Simulation summary

Q: What does RPBE give for Rb4HCl3 in Imma (remark: doubtful: it includes the strain energy of another functional's geometry)?
A: The formation energy is -1.4 eV/atom.

Q: What does revPBE give for InVP2Cl2 in Pm?
A: The calculated band gap is 0.3 eV.